First-principles data

DFT (PBE) predicts that a neutral Zn vacancy in spinel ZnIn2O4 (Fd-3m, #227) (28 atoms/cell) has a mean radial displacement of the defect's first coordination shell (positive outward) of 0.184 Å and a max. displacement of host atoms of 0.184 Å.